Compound, Symmetry, Functional, Result
Ti5TaC6, C2/m, "PBEsol+DMFT at 600 K with a fixed double counting, paramagnetic", DMFT bandgap Eg in the PM phase 0.0 eV; DMFT mass renormalization 1.06; γ per formula unit (DMFT) 6.0 mJ/(mol K²); instantaneous local moment from dynamical mean-field theory 1.494 Bohr magnetons; long-time μ_loc (DMFT) 0.06 Bohr magnetons
Ni4Y2GeP3, "P4mm, No. 99", r²SCAN, density 6.67 g/cm^3; formation energy with respect to competing phases 20 meV/atom; cohesive energy Ec 5.09 eV/atom; electronic density of states at the Fermi level N(EF) 0.35 per eV per atom